DFT results

compound; space group; theory; result
Al(HPO4)(H2PO4)·4H2O; P2_1; r2SCAN+rVV10; "avg. Bader vol. (Al) 3.2 Å^3; avg. Bader vol. (H) 1.5 Å^3; avg. Bader vol. (P) 2.8 Å^3; avg. Bader vol. (O) 15.6 Å^3"
Cs2TlAcBr6; P2_1/c; r2SCAN+rVV10; "avg. Bader vol. (Cs) 40.5 Å^3; avg. Bader vol. (Tl) 32.4 Å^3; avg. Bader vol. (Ac) 25.3 Å^3; avg. Bader vol. (Br) 45.0 Å^3"
Fr2HgPdCl6; I4/mmm; r2SCAN+rVV10; "avg. Bader vol. (Fr) 41.3 Å^3; avg. Bader vol. (Hg) 21.1 Å^3; avg. Bader vol. (Pd) 16.4 Å^3; avg. Bader vol. (Cl) 29.2 Å^3"
Pd12AlBi3; P4/mmm; r2SCAN; "avg. Bader vol. (Pd) 16.7 Å^3; avg. Bader vol. (Al) 7.8 Å^3; avg. Bader vol. (Bi) 18.7 Å^3"
C18H28CoN6O12; P-1; r2SCAN+rVV10; "avg. Bader vol. (N) 12.4 Å^3; avg. Bader vol. (H) 5.2 Å^3; avg. Bader vol. (Co) 9.4 Å^3; avg. Bader vol. (C) 7.5 Å^3; avg. Bader vol. (O) 16.8 Å^3"
Cs2BaNb2O7; C2/m; r2SCAN; "avg. Bader vol. (Cs) 32.1 Å^3; avg. Bader vol. (Ba) 21.0 Å^3; avg. Bader vol. (Nb) 9.2 Å^3; avg. Bader vol. (O) 13.8 Å^3"
La2In3Sn3; Pmmm; r2SCAN; "avg. Bader vol. (La) 23.4 Å^3; avg. Bader vol. (In) 27.2 Å^3; avg. Bader vol. (Sn) 30.2 Å^3"
Zr2RhZn; P4/mmm; r2SCAN; "avg. Bader vol. (Zr) 15.0 Å^3; avg. Bader vol. (Rh) 22.7 Å^3; avg. Bader vol. (Zn) 19.4 Å^3"